adsorbed CHOH on Ru(0001) with preadsorbed CO at 9.8 per nm², 1.02 nm² of surface per periodic cell | rev-vdW-DF2 | adsorbate net charge from Bader charge analysis -0.20 e | adsorbate-induced work function change -0.28 eV | highest harmonic vibrational frequency of the adsorbate 3442 cm-1